{"compound": "(101)-oriented Ba3SnO4 surface", "space_group": "P2_1/c", "system": "slab: large", "method": "the study of adsorption in HSE06+D4 (starting from r²SCAN's structures)", "ΔE_ads of H (HSE06-D4) [eV]": 0.14}
{"compound": "KCrZrS4", "space_group": "P2/m", "method": "r²SCAN+rVV10", "modulus of rigidity [GPa]": 25, "Young's modulus [GPa]": 63}
{"compound": "La5Si3O13", "space_group": "P6_3/m", "method": "r2SCAN", "average volume per atom [Å3/atom]": 14.2}
{"compound": "Ti2Rh5Sn", "space_group": "Pbam", "method": "r2SCAN", "current spin polarization (I_maj − I_min)/(I_maj + I_min) [%]": 0.00, "lowest plasma frequency ω_p along any direction [eV]": 1.91, "largest principal value of the plasma frequency tensor [eV]": 3.38, "bulk resistivity times mean free path, ρ_0λ [10⁻¹⁶ Ω m²]": 22.6, "resistivity–mean free path product along the most favorable axis [10⁻¹⁶ Ω m²]": 15.1, "ρλ figure of merit along the least favorable axis [10⁻¹⁶ Ω m²]": 46.8}
{"compound": "Nb5In", "space_group": "C2/m", "method": "r2SCAN", "average volume per atom [Å3/atom]": 18.6}
{"compound": "BaMg2Sb2", "space_group": "P-3m1", "method": "the study of doping limits (r²SCAN, against HSE06's band edges)", "n-type dopability limit below the conduction-band minimum (CBM) [eV]": -0.522, "E_F − E_V at the p-type doping limit [eV]": -0.17}
{"compound": "Ca2BeAsP", "space_group": "Cmc2_1", "method": "r²SCAN+rVV10", "average volume per atom [Å3/atom]": 21.8}
{"compound": "LaOTeSe2", "space_group": "P4/nmm", "method": "r²SCAN+rVV10", "E_form [eV per atom]": -1.76}
{"compound": "CaCu5-type YFe5", "space_group": "P6/mmm", "system": "(10-10) surface", "method": "RPBE", "RPBE ΔE_ads(*H) [eV]": -0.74, "RPBE ΔE_ads(*N) [eV]": -1.52, "hydrogen adsorption energy minus nitrogen adsorption energy calculated with the RPBE functional [eV]": 0.78}
{"compound": "(10-11)-oriented Mo3N2 surface", "space_group": "R-3m", "method": "r2SCAN", "surface energy σ [J m⁻²]": 2.65}
{"compound": "Ti4BN2", "space_group": "Cmcm", "method": "r2SCAN", "bulk modulus B_0 [GPa]": 232}
{"compound": "Sc3Se2S", "space_group": "Immm", "method": "r2SCAN", "bulk modulus B_0 [GPa]": 90}
{"compound": "Cu72PbSi23", "space_group": "P-6m2", "method": "r2SCAN", "magnetization M [μ_B/atom]": 0.00}
{"compound": "SrGdRh4", "space_group": "F-43m", "method": "r2SCAN", "remark": "the magnetic order is undecided", "magnetization M [μ_B/atom]": 1.16}
{"compound": "Ga3BN4", "space_group": "Cm", "method": "HSE06", "calculated lowest direct bandgap [eV]": 3.67, "calculated fundamental gap including spin–orbit effects [eV]": 3.67, "crystallographic density D_x [g cm⁻³]": 5.79, "energy above the lowest-energy combination of other phases [meV per atom]": 281}
{"compound": "Ag4TeSe5", "space_group": "P-1", "method": "r²SCAN+rVV10", "magnetization M [μ_B/atom]": 0.00}